DFT results

Compound; Space group; Case; experiment; Functional; Remark; E_form [eV per atom]
Ag₃La₂Mg₃Y; #38; -; -; PET-OMat-S (machine-learned potential); -; -0.28
Ni5Ru3Si12; C222; -; -; DFT (PBEsol); -; -0.35
N₄Ti₂Zr; #63; -; -; SOGGA; doubtful: it includes the strain energy of another functional's geometry; -1.66
Hf₃S₂SeTe₃; #157; 2D sheet, 1-layer; -; rVV10; -; -1.04
AuIn₃; #59; -; -; PET-OMat-S (machine-learned potential); doubtful: it relaxed to a cell whose proportions differ from the given one's by over 8%; -0.12
AlMoNbTi; #99; -; -; HSE06 hybrid DFT; doubtful: it includes the strain energy of another functional's geometry; -0.34
PtRh₂Ru₇; #187; -; -; PET-OMAD-S (machine-learned potential); -; 0.02
PS₂Y₃; #164; -; -; MS-PBEl; doubtful: it includes the strain energy of another functional's geometry; -1.97
Cl₆Cs₂InK; #225; -; -; r2SCAN meta-GGA; -; -2.00
Bi₂Ga₃SbSe₆Te₃; #157; -; -; r2SCAN-L; doubtful: it includes the strain energy of another functional's geometry; -0.32
CaCoF₄; #88; -; -; r2SCAN+rVV10; -; -3.25
Pt₂SSeSnTe₄; #8; -; -; DFT (PBEsol); -; -0.31
AlFe; #74; -; AlFe (Pm-3m): formation enthalpy = -51.04 kJ/mol (298 K); r2SCAN+rVV10; -; -0.21
Cu₂MgS₂Se₂Si; #42; -; -; r2SCAN meta-GGA; -; -0.75
Bi2Sb4Se3Te6; Cm; sheet, 1 layer; -; PET-MAD-S 1.6+D3(BJ) (machine-learned potential); -; -0.20
CdHgSe₃TeZn₂; #8; -; -; DFT (PBEsol); -; -0.45
LaRhIn; P-62m; -; -; PET-OMat-S (machine-learned potential); -; -0.72
TlSe-type TlInTe2; I4/mcm; -; -; DFT (PBEsol); -; -0.32
AgBa₂CuLa₂O₈; #38; -; -; mBEEF; doubtful: it includes the strain energy of another functional's geometry; -2.32
CsHSe; P21/m; -; CsHSe (Pm-3m): formation enthalpy = -0.53 eV/atom (298 K); r2SCAN meta-GGA; -; -0.85
BaIn₂PdPt; #129; -; -; PET-MAD-S 1.6 (machine-learned potential); -; -0.77
CuFeSb; #129; -; -; HSE06 hybrid DFT; doubtful: it includes the strain energy of another functional's geometry; -0.04
Au₃KSn₃; #59; -; -; PET-OMat-S (machine-learned potential); -; -0.31
BaInPd; #12; -; -; r2SCAN meta-GGA; -; -0.69
AsN₃Pt₂; #4; -; -; r2SCAN meta-GGA; doubtful: it includes the strain energy of another functional's geometry; 0.43
Ge₄MoW; #65; -; -; PET-OMAD-S (machine-learned potential); -; -0.14
Ag₅Cu₄; #157; -; -; optB88-vdW; doubtful: it includes the strain energy of another functional's geometry; 0.11
Ga₂PSb; #122; -; -; HSE06 hybrid DFT; -; -0.35
Al₃GaP₂Sb₂; #8; -; -; TM; doubtful: it includes the strain energy of another functional's geometry; -0.22
Cu₂PdPt; #225; -; -; HSE06 hybrid DFT; doubtful: it includes the strain energy of another functional's geometry; -0.18
Ag₃CoNi₄; #65; -; -; PET-OMat-S (machine-learned potential); -; 0.29
P₄Ta₃Ti; #5; -; -; PET-OMat-S (machine-learned potential); -; -0.97